Computed values

A S(Mo)⁰ center (site 4 of 4) in Mo4S6TeSe (No. 8) (24-site supercell) was studied in PBE+D3(BJ), where its theoretical highest occupied to lowest unoccupied eigenvalue gap equals 0.038 eV.